{"formula": "hydroxylated (0001) surface of α-Al2O3 with a bridging OH density of 15.3 nm⁻²", "case": "Sb atom (in C4H10O2Sb; bonded to 2 O, and to O of the surface) of the adsorbed product of the step O-H* + Sb(OEt)3 → O-Sb(OEt)2* + EtOH, adsorbate coverage of 0.73 per nm²", "xc": "PBEsol ΔSCF on r2SCAN+rVV10 geometries", "remark": "not checked against measurements; the product may have lower forms; less sure, as electrons probably drifted into a level that the hole pulls down", "core-level Sb 3d5/2 binding-energy shift (relative to Sb bonded to 3 O in gaseous Sb(OEt)3) [eV]": -1.63}